Computed values

| Compound | Space group | Case | Functional | Remark | Result |
|---|---|---|---|---|---|
| CoSi₂ | #225 | randomly distributed substitutional P on Si sites, 5.8 defects per 100 lattice sites, i.e. 9% of the Si sublattice | PBEsol | - | typical P–P nearest-neighbor distance 3.67 Å; typical dNN(P→Co) 2.23 Å; typical dNN(P→Si) 2.65 Å; typical Co–Co nearest-neighbor distance 3.69 Å; typical dNN(Co→Si) 2.28 Å; typical Si–Si nearest-neighbor distance 2.62 Å |
| a-W₆₅P₃₅ | - | prepared by the melt-quenching technique | PBEsol | a learned potential made the glass | typical nearest-neighbour P–P separation 2.83 Å; representative nearest-W distance for P atoms 2.39 Å; typical nearest-neighbour W–W separation 2.67 Å |